First-principles data

amorphous-phase InGaZnO₄, Ga atom (bonded to 4 O; 3.80 Å from the defect) at an O vacancy holding two H (charge 0; as two H on metals; the missing O was bonded to 3 In and 1 Zn; nearest metals In at 1.8 Å, Zn at 2.0 Å, In at 2.2 Å, In at 2.6 Å and Ga at 3.5 Å)
functional: LAK on r2SCAN geometries
remark: such values missed their lab check; a learned potential made the glass; includes a lasting rearrangement of the glass
NQCC C_Q for Ga-71: 11.4 MHz